Relaxed structures from a DFT study of gaseous Nb(iPr)F4; name: tetrafluoro(isopropyl)niobium

They can include metastable forms and fragments. An ion may have rearranged or come apart. Learned potentials proposed many of the starting structures.

The neutral form of Nb(iPr)F4 (3 C, 4 F, 7 H and 1 Nb atoms, singlet), relaxed in ωB97X-D3(BJ):
15
pbc="F F F"
Nb 0.986 0.152 1.372
C -1.693 0.152 -0.183
C -0.299 -0.469 -0.2
C 0.519 -0.124 -1.454
H -2.308 -0.281 -0.99
H -1.649 1.241 -0.332
H -2.218 -0.039 0.767
H -0.364 -1.564 -0.089
H 0.656 0.965 -1.56
H -0.007 -0.476 -2.357
H 1.512 -0.602 -1.454
F 0.25 1.863 1.14
F 0.309 -0.006 3.084
F 1.648 -1.607 1.369
F 2.656 0.797 0.887

The cation of Nb(iPr)F4 (3 C, 4 F, 7 H and 1 Nb atoms, charge +1, doublet), relaxed in ωB97X-D3(BJ):
15
pbc="F F F"
Nb 0.744 1.477 0.964
C -1.567 -0.616 0.021
C -0.079 -0.734 0.022
C 0.657 -0.882 -1.268
H -1.972 -1.615 -0.245
H -1.934 0.081 -0.748
H -1.993 -0.368 1.004
H 0.373 -1.227 0.904
H 1.749 -0.802 -1.168
H 0.46 -1.911 -1.637
H 0.287 -0.197 -2.046
F -0.051 2.046 -0.558
F -0.293 0.983 2.356
F 2.349 0.659 0.848
F 1.271 3.105 1.551

The anion of Nb(iPr)F4 (3 C, 4 F, 7 H and 1 Nb atoms, charge -1, doublet), relaxed in ωB97X-D3(BJ):
15
pbc="F F F"
Nb 1.046 0.186 1.414
C -1.689 -0.066 -0.141
C -0.215 -0.46 -0.235
C 0.431 0.058 -1.528
H -2.277 -0.447 -1.003
H -1.802 1.03 -0.111
H -2.155 -0.453 0.781
H -0.124 -1.565 -0.231
H 0.425 1.162 -1.564
H -0.113 -0.297 -2.428
H 1.479 -0.271 -1.615
F 0.673 -0.913 2.926
F 2.439 -1.114 0.813
F 2.173 1.625 0.871
F -0.291 1.522 2.053

The neutral form of Nb(iPr)F3 (3 C, 3 F, 7 H and 1 Nb atoms, doublet), relaxed in ωB97X-D3(BJ):
14
pbc="F F F"
Nb -1.041 0.331 1.477
C 0.667 1.144 -0.821
C -0.215 -0.05 -0.438
C 0.527 -1.388 -0.462
H 1.543 1.221 -0.154
H 1.052 1.046 -1.851
H 0.117 2.1 -0.775
H -1.094 -0.098 -1.112
H 1.374 -1.387 0.245
H 0.941 -1.596 -1.465
H -0.134 -2.229 -0.196
F -2.079 -1.087 2.166
F -2.244 1.679 0.982
F 0.586 0.314 2.404

The cation of Nb(iPr)F3 (3 C, 3 F, 7 H and 1 Nb atoms, charge +1, singlet), relaxed in ωB97X-D3(BJ):
14
pbc="F F F"
Nb -0.861 0.295 1.184
C 0.547 1.134 -0.836
C -0.288 -0.147 -0.704
C 0.459 -1.417 -0.274
H 1.554 0.923 -1.228
H 0.041 1.874 -1.47
H 0.756 1.655 0.134
H -1.025 -0.297 -1.504
H 0.67 -1.481 0.824
H 1.461 -1.468 -0.725
H -0.116 -2.318 -0.525
F -1.928 -1.055 1.744
F -1.857 1.805 1.102
F 0.588 0.496 2.279

The anion of Nb(iPr)F3 (3 C, 3 F, 7 H and 1 Nb atoms, charge -1, singlet), relaxed in ωB97X-D3(BJ):
14
pbc="F F F"
Nb -0.551 0.462 -1.588
C -0.532 0.173 1.647
C -0.182 -0.515 0.338
C 1.273 -0.462 -0.075
H -0.065 -0.308 2.533
H -1.625 0.171 1.806
H -0.213 1.228 1.633
H -0.571 -1.545 0.311
H 1.424 -0.005 -1.134
H 1.885 0.204 0.554
H 1.77 -1.44 -0.176
F -0.08 2.136 -0.759
F -1.983 1.185 -2.685
F -0.552 -1.285 -2.406
